Calculated properties

TiGe (Fm-3m) by r2SCAN (remark: without LO-TO splitting) → highest zone-center phonon 290 cm⁻¹
Na2Pd3Ni3Ge4 (P6/mmm), +1% uniaxial strain along [0001] by PET-OMat-S (machine-learned potential) → volume 16.6 Å³ per atom